Crystal  Symmetry  System  Method  Remark  Result
CeMg  Pm3̄m, No. 221  (110) face, t_film = 8.0 Å  PBEsol  -  largest local spin magnetic moment μ_spin 1.031 μ_B
ordered Ge₀.₂₅Si₀.₇₅  Pmmn, No. 59  (001) face, H-terminated 21.9 Å slab  HSE12  -  calculated min. direct gap 1.624 eV
YLaSeS  R3m, No. 160  Sc_Y center, 1/7 substitution  r2SCAN  -  density of states N(E) averaged over approximately E_F ± 0.4 eV 0.447 states/eV per atom
AlAg₂KF₆  R3̄, No. 148  Hg_Al center, 1/4 substitution  LDA  doubtful: it includes the strain energy of another functional's geometry  energy of substitution 9.44 eV
V₂NiSe₄  C2/m, No. 12  (010) face, t_film = 5.0 Å  SG4  -  vacuum work function 4.97 eV
InPt₂Ca  P6₃/mmc, No. 194  (101̄0) face, t_film = 3.9 Å  r2SCAN+SOC  -  vacuum work function 3.41 eV
BiLi₂NaBr₆  R3, No. 146  neutral Biᵢ center, calculated in a cell of 40 atoms  r2SCAN  -  maximum atomic displacement in the host lattice 2.373 Å
Ga₅Ni  I4/mcm, No. 140  Cu_Ni center, 1/4 substitution  LDA  doubtful  density of states N(E) averaged over approximately E_F ± 0.4 eV 0.240 states/eV per atom
Sr3HfAl2O9  P-3m1  neutral Sr vacancy (site 2 of 2), 45-atom cell  PBEsol  -  density of states N(E) averaged over approximately E_F ± 0.4 eV 0.711 states/eV per atom
KTcO3  P21/m  (001) surface, 19.6 Å film  r2SCAN  -  E_vac − E_CBM 2.58 eV
Sn₄Ir₃RhCa₂  P4̄m2, No. 115  neutral V_Sn center (site 2 of 3), 30 atoms per supercell, pure elements as reference  HSE06  doubtful: it includes the strain energy of another functional's geometry  formation energy E_f 2.66 eV
Zr2Pd3NiAl2  P3m1  -  EAM (force field)  -  V/N 17.8 Å³ per atom
AuLaAs  P3m1, No. 156  (112̄0) face, t_film = 11.0 Å  r2SCAN  -  vacuum work function 4.11 eV
AuMn₂Zr₃  P4/mmm, No. 123  -  r2SCAN  without LO-TO splitting  highest optical phonon frequency at Γ 253 cm-1
Al₄Ni₃Rh  P4/mmm, No. 123  Co_Ni center (site 1 of 2), 1/12 substitution  N12  -  energy of substitution 0.08 eV
In₄Cu₃Ni₅  P2/m, No. 10  neutral V_Cu center (next to 2 Cu, 4 In and 6 Ni), 24 atoms per supercell, pure elements as reference  LDA  doubtful: it includes the strain energy of another functional's geometry  formation energy E_f 1.27 eV